triclinic Fe₂Co₂Li₃O₈ (space group No. 2) by HSE06 → calculated smallest direct gap 2.60 eV
HfO2 (space group Pca21), Bi on Hf's site by r2SCAN with HSE06 band edges (remark: further charges may be stable) → trap level E_t − E_v (+/-) 2.05 eV, trap depth E_c − E_t (+/-) 4.03 eV
Y4Pt2Ga5 (space group P2/m) by r2SCAN → V_zz(Pt) 40.2 ×10²¹ V/m², asymmetry parameter of the electric field gradient at Pt 0.22
hexagonal AuPdO₂ (space group No. 194), Mössbauer hyperfine parameters of 197Au by r2SCAN → gold quadrupole splitting Δ -2.87 mm/s, V_zz(Au) -27.0 ×10²¹ V/m², asymmetry parameter of the electric field gradient at Au 0.00
KSnSb (space group P63mc) by HSE06 + spin-orbit coupling → intrinsic thermopower at 300 K -126 μV K⁻¹
hexagonal AuK₅As₂ (space group No. 194) by HSE06 + spin-orbit coupling → S_a (undoped, 600 K) -676 μV K⁻¹, S_a (undoped, 900 K) -458 μV K⁻¹, Seebeck coefficient along c at zero doping and T = 600 K -818 μV K⁻¹, Seebeck coefficient along c at zero doping and T = 900 K -564 μV K⁻¹
tetragonal MnRbSb (space group No. 129) by r2SCAN + spin-orbit coupling → m_orb(Mn) for M ∥ c 0.033 μB, orbital moment per Mn atom (M ∥ a) 0.022 μB
strontianite (strontium carbonate), at T = 600 K by r2SCAN → κ_L,a 2.1 W/(m·K)
monoclinic RbLi₂Ga₂B₃O₉ (space group No. 13), at T = 600 K by r2SCAN → four-phonon scattering as a percentage of all scattering of heat-carrying phonons 17, coherences' conductivity κ_C as a percentage of total lattice thermal conductivity 39
monoclinic Au₂Co₃La₈ (space group No. 12) by r2SCAN → V_zz(Au) 7.16 ×10²¹ V/m², asymmetry parameter of the electric field gradient at Au 0.41, absolute value of the nuclear quadrupole coupling constant of gold 94.7 MHz, highest Au NQR frequency 48.6 MHz
Ca8ZnAl2 (space group C2/m) by r2SCAN → E_form -0.16 eV atom⁻¹
tetragonal SrO₂ (strontium peroxide) (space group No. 139), conduction electrons by HSE06 + spin-orbit coupling → maximum PF/τ at 900 K with a Seebeck coefficient of at least 100 μV/K in magnitude 26 ×10¹⁰ W/(m K² s)